Calculated properties

[DFT (r2SCAN)] monoclinic Cd2(SO4)(OH)2 in No. 15: vibrational free energy at 50 K = 119 meV/atom, vibrational free energy at 100 K = 117 meV/atom, vibrational free energy at 200 K = 107 meV/atom, vibrational free energy at 298 K = 90 meV/atom, vibrational free energy at 600 K = 9 meV/atom, vibrational free energy at 1000 K = -148 meV/atom
[DFT (r2SCAN)] hexagonal Cu4(NH3)(CN2)2 in No. 186: vibrational free energy at 50 K = 138 meV/atom, vibrational free energy at 100 K = 135 meV/atom, vibrational free energy at 200 K = 124 meV/atom, vibrational free energy at 298 K = 106 meV/atom, vibrational free energy at 600 K = 22 meV/atom, vibrational free energy at 1000 K = -136 meV/atom
[r2SCAN+U] monoclinic iron(III) niobate (FeNbO4) in No. 12: vibrational free energy at 50 K = 69 meV/atom, vibrational free energy at 100 K = 68 meV/atom, vibrational free energy at 200 K = 60 meV/atom, vibrational free energy at 298 K = 45 meV/atom, vibrational free energy at 600 K = -37 meV/atom, vibrational free energy at 1000 K = -201 meV/atom
[DFT (r2SCAN)] TbB3O6 in Pbcn: vibrational free energy at 50 K = 113 meV/atom, vibrational free energy at 100 K = 112 meV/atom, vibrational free energy at 200 K = 106 meV/atom, vibrational free energy at 298 K = 96 meV/atom, vibrational free energy at 600 K = 35 meV/atom, vibrational free energy at 1000 K = -94 meV/atom
[DFT (r2SCAN)] monoclinic La2PN in No. 13: vibrational free energy at 50 K = 36 meV/atom, vibrational free energy at 100 K = 32 meV/atom, vibrational free energy at 200 K = 15 meV/atom, vibrational free energy at 298 K = -13 meV/atom, vibrational free energy at 600 K = -141 meV/atom, vibrational free energy at 1000 K = -369 meV/atom
[DFT (r2SCAN)] tetragonal YBi2O4I in No. 123: vibrational free energy at 50 K = 46 meV/atom, vibrational free energy at 100 K = 42 meV/atom, vibrational free energy at 200 K = 26 meV/atom, vibrational free energy at 298 K = 0.0 meV/atom, vibrational free energy at 600 K = -117 meV/atom, vibrational free energy at 1000 K = -331 meV/atom
[r2SCAN+rVV10] monoclinic Ba2CuAsO in No. 11: vibrational free energy at 50 K = 26 meV/atom, vibrational free energy at 100 K = 21 meV/atom, vibrational free energy at 200 K = -3 meV/atom, vibrational free energy at 298 K = -37 meV/atom, vibrational free energy at 600 K = -186 meV/atom, vibrational free energy at 1000 K = -444 meV/atom
[r2SCAN+rVV10] tetragonal Zn2SnSe4 in No. 82: vibrational free energy at 50 K = 26 meV/atom, vibrational free energy at 100 K = 21 meV/atom, vibrational free energy at 200 K = -1 meV/atom, vibrational free energy at 298 K = -35 meV/atom, vibrational free energy at 600 K = -183 meV/atom, vibrational free energy at 1000 K = -437 meV/atom
[r2SCAN+rVV10] Rb2K2HgSb2 in R-3m: vibrational free energy at 50 K = 12 meV/atom, vibrational free energy at 100 K = 1 meV/atom, vibrational free energy at 200 K = -37 meV/atom, vibrational free energy at 298 K = -86 meV/atom, vibrational free energy at 600 K = -283 meV/atom, vibrational free energy at 1000 K = -603 meV/atom
[DFT (r2SCAN)] orthorhombic LaZr2F11 in No. 72: vibrational free energy at 50 K = 49 meV/atom, vibrational free energy at 100 K = 47 meV/atom, vibrational free energy at 200 K = 33 meV/atom, vibrational free energy at 298 K = 11 meV/atom, vibrational free energy at 600 K = -97 meV/atom, vibrational free energy at 1000 K = -297 meV/atom
[DFT (r2SCAN)] O3-type sodium chromium disulfide in No. 166: vibrational free energy at 50 K = 42 meV/atom, vibrational free energy at 100 K = 40 meV/atom, vibrational free energy at 200 K = 28 meV/atom, vibrational free energy at 298 K = 6 meV/atom, vibrational free energy at 600 K = -103 meV/atom, vibrational free energy at 1000 K = -305 meV/atom
[DFT (r2SCAN)] monoclinic Ag2Mg3F8 in No. 12: vibrational free energy at 50 K = 50 meV/atom, vibrational free energy at 100 K = 47 meV/atom, vibrational free energy at 200 K = 34 meV/atom, vibrational free energy at 298 K = 13 meV/atom, vibrational free energy at 600 K = -93 meV/atom, vibrational free energy at 1000 K = -292 meV/atom
[r2SCAN+rVV10] orthorhombic K3TaS4 in No. 62: vibrational free energy at 50 K = 30 meV/atom, vibrational free energy at 100 K = 25 meV/atom, vibrational free energy at 200 K = 2 meV/atom, vibrational free energy at 298 K = -32 meV/atom, vibrational free energy at 600 K = -178 meV/atom, vibrational free energy at 1000 K = -430 meV/atom
[r2SCAN+U] CuNiFeF6 in P42nm: vibrational free energy at 50 K = 48 meV/atom, vibrational free energy at 100 K = 47 meV/atom, vibrational free energy at 200 K = 35 meV/atom, vibrational free energy at 298 K = 14 meV/atom, vibrational free energy at 600 K = -89 meV/atom, vibrational free energy at 1000 K = -284 meV/atom
[DFT (r2SCAN)] Mg2TaN3 in C2/c: vibrational free energy at 50 K = 76 meV/atom, vibrational free energy at 100 K = 75 meV/atom, vibrational free energy at 200 K = 69 meV/atom, vibrational free energy at 298 K = 56 meV/atom, vibrational free energy at 600 K = -18 meV/atom, vibrational free energy at 1000 K = -170 meV/atom
[DFT (r2SCAN)] monoclinic CuPtF6 in No. 9: vibrational free energy at 50 K = 56 meV/atom, vibrational free energy at 100 K = 53 meV/atom, vibrational free energy at 200 K = 42 meV/atom, vibrational free energy at 298 K = 21 meV/atom, vibrational free energy at 600 K = -78 meV/atom, vibrational free energy at 1000 K = -267 meV/atom